Simulation summary

At the ωB97M-V//PBE0-D3(BJ) level, the gas-phase reaction CH3C(CH3)O → CH3CO + CH3 shows a ΔH_rxn at 298 K of 354.4 kJ/mol.
According to r2SCAN-D4//PBE0-D3(BJ), the gas-phase reaction VCl4 + NH3 → VCl3(NH2) + HCl (remark: not checked against measurements) has a heat of reaction at 298 K (ΔH, negative if exothermic) of 35.0 kJ/mol.
According to PBE0-D3(BJ)//ωB97X-D3(BJ), the gas-phase ligand exchange Rh(CH2CHCH2)(CO)2 + BH3 → RhH(CO)2 + BH2CH2CHCH2 (remark: not checked against measurements) has a heat of reaction ΔH at 298 K of 89.7 kJ/mol.
According to CCSD(T)//ωB97X-D3(BJ), the gas-phase ligand exchange GeCl4 + SiH3N(CH3)2 → GeCl3N(CH3)2 + SiH3Cl (remark: not checked against measurements) has a heat of reaction ΔH at 298 K of -17.6 kJ/mol.
At the ωB97M-V//ωB97X-D3(BJ) level, the protolytic elimination of HCl from SiH2Cl2 + CH3OH to form SiH2ClOCH3 in the gas phase shows a heat of reaction ΔH at 298 K of -16.3 kJ/mol, a reaction Gibbs energy ΔrG at 100 °C and 1 bar of -13.4 kJ/mol, a reaction Gibbs energy ΔrG at 200 °C and 1 bar of -12.3 kJ/mol, a reaction Gibbs energy ΔrG at 300 °C and 1 bar of -11.3 kJ/mol and a reaction Gibbs energy ΔrG at 400 °C and 1 bar of -10.3 kJ/mol.
At the ωB97M-V//PBE0-D3(BJ) level, the gas-phase reaction InMe2(NiPr2) → InHMe2 + iPrN=CMe2 (remark: not checked against measurements) shows a heat of reaction at 298 K (ΔH, negative if exothermic) of 84.4 kJ/mol, a Gibbs free energy change of the reaction at 298 K and 1 bar of 27 kJ/mol, a Gibbs free energy change of the reaction at 500 K and 1 bar of -13 kJ/mol and a Gibbs free energy change of the reaction at 700 K and 1 bar of -53 kJ/mol.
According to ωB97M-V//ωB97X-D3(BJ), the gas-phase oxidative addition Ir(EtCp) + CH3OH → IrH(CH3O)(EtCp) (remark: this method missed its lab check on transition metals' reaction enthalpies; strong spin-orbit coupling is left out) has a heat of reaction ΔH at 298 K of -270.2 kJ/mol, a reaction Gibbs energy ΔrG at 100 °C and 1 bar of -199.9 kJ/mol, a reaction Gibbs energy ΔrG at 200 °C and 1 bar of -180.3 kJ/mol, a reaction Gibbs energy ΔrG at 300 °C and 1 bar of -160.7 kJ/mol and a reaction Gibbs energy ΔrG at 400 °C and 1 bar of -141.2 kJ/mol.
According to ωB97M(2)//PBE0-D3(BJ), the gas-phase reaction LaEt3 + NH3 → LaEt2(NH2) + C2H6 (remark: not checked against measurements) has a heat of reaction at 298 K (ΔH, negative if exothermic) of -112.6 kJ/mol.
According to CCSD(T)//PBE0-D3(BJ), the gas-phase reaction Al(EtCp)I2 → Al(EtCp)I + I (remark: not checked against measurements) has a ΔH_rxn at 298 K of 314.8 kJ/mol.
At the PW6B95-D3(BJ)//ωB97X-D3(BJ) level, the bimolecular oxidative-addition reaction between IrCl(CO)2(g) and HCl(g) producing IrHCl2(CO)2(g) (remark: the same calculation in ωB97M-V missed its lab check on transition metals' reaction enthalpies) shows a heat of reaction ΔH at 298 K of -87.6 kJ/mol.
At the ωB97M-V//PBE0-D3(BJ) level, the gas-phase reaction CoCl2(tmeda) + SiH4 → CoHCl(tmeda) + SiH3Cl (tmeda: tetramethylethylenediamine) (remark: not checked against measurements) shows a heat of reaction at 298 K (ΔH, negative if exothermic) of 93.0 kJ/mol, a Gibbs free energy change of the reaction at 298 K and 1 bar of 85 kJ/mol, a Gibbs free energy change of the reaction at 500 K and 1 bar of 79 kJ/mol and a Gibbs free energy change of the reaction at 700 K and 1 bar of 73 kJ/mol.
According to ωB97M-V//PBE0-D3(BJ), the gas-phase reaction Ga(OtBu)3 + NH3 → Ga(NH2)(OtBu)2 + tBuOH (remark: not checked against measurements) has a heat of reaction at 298 K (ΔH, negative if exothermic) of 26.8 kJ/mol, a Gibbs free energy change of the reaction at 298 K and 1 bar of 10 kJ/mol, a Gibbs free energy change of the reaction at 500 K and 1 bar of -4 kJ/mol and a Gibbs free energy change of the reaction at 700 K and 1 bar of -19 kJ/mol.